Calculated properties

crystal  case  functional  remark  d_P-Cl [Å]  P–Ir bond length to the surface [Å]  z − z(top heavy atom of the adsorbate-free surface) [Å]
Ir(111), with a quarter layer of O in fcc hollows (2×2)  P atom (bonded to 3 Cl, and to Ir of the surface) of intact adsorbed PCl3, coverage 0.98 per nm²  r2SCAN+rVV10  at best metastable, as a reacted form is lower  2.04  2.18  1.2